- gas-phase reaction Zr(MeCp)2Me(OMe) + NH3 → Zr(MeCp)Me(NH2)(OMe) + MeCpH: r²SCAN-D4//PBE0-D3(BJ) (remark: not checked against measurements) enthalpy change of the reaction at 298 K 83.0 kJ/mol
- Al(N(CH3)2)I adsorbed on Al-terminated θ-CuAl2(001): rev-vdW-DF2 shortest Al-Al bond length at the adsorbate/surface interface 2.58 Å, shortest interfacial N–Al bond, adsorbate N to surface Al 2.01 Å, internal Al-N bond length of the adsorbate 1.97 Å, internal C-N bond length of the adsorbate 1.49 Å, internal Al-I bond length of the adsorbate 2.54 Å
- H interstitial defect in the vicinity of the monoclinic HfO₂(001)/a-SiO₂ interface, on the a-SiO₂ side, 6.3 Å from interface 1, bonds: 1 O at charge +1, 1 Si at charge -1: r²SCAN (remark: one site in one model; a metastable level in HSE06; the same calculation in HSE06 missed its lab check) thermodynamic transition level ε(+1/0) referenced to the valence band maximum of monoclinic HfO₂ 3.70 eV
- SiH₃⁻ loss from Co(SiH₃)(CO)₄⁻ to form Co(CO)₄ in the gas phase: ωB97M-V//ωB97X-D3(BJ) (remark: not checked against measurements; the double hybrid and the other functionals disagree) energy change on dissociation at 0 K 1.65 eV
- aqueous-phase Si–H bond breaking induced by the OH⁻ ion in the Si native-oxide model cluster Si(OSiH₃)₃–H, 3 additional explicit water molecules, 1 M etchant, associative mechanism: DLPNO-CCSD(T)/CBS//B3LYP-D4 plus ωB97M-V/SMD solvation (remark: this method missed its lab check) Gibbs free energy barrier at 25 °C (largest rise from the reactants or any preceding minimum) 58.9 kJ/mol, log₁₀(k_TST/s⁻¹) per bond (25 °C, [etchant] = 1 M) 2.5
- Co_ad on free-standing ML 2H-WS₂: rev-vdW-DF2 (remark: not checked against measurements) E_f (q = 0) vs. hcp Co 2.66 eV
- amorphous InGaZnO4 of low density (5.53 g/cm³), O atom (bonded to 1 In, 1 Ga and 2 Zn; 2.80 Å from the defect) at an O vacancy (charge 0; the missing O was bonded to 2 In and 1 Zn; nearest metals In at 1.6 Å, In at 1.9 Å, Zn at 3.4 Å, Zn at 3.4 Å and Zn at 3.5 Å): LAK on r²SCAN geometries (remark: such values missed their lab check; a learned potential made the glass; the sign means little, as η is near 1) C_Q(¹⁷O) -1.90 MHz
- complex formation in water (C₆H₆O₂ + [Ge(OH)₆]²⁻ → [Ge(C₆H₄O₂)(OH)₄]²⁻ + 2 H₂O), ligand, in any protonation state: catecholate: ωB97M-V/SMD//B3LYP-D4 with 12 explicit outer waters plus a DLPNO-CCSD(T) correction found without them (remark: not checked against measurements, and ωB97M-V/SMD's mean absolute error on binding constants is 1.8 log units) logarithm of the equilibrium constant (log_10 K) at 25 °C 11.5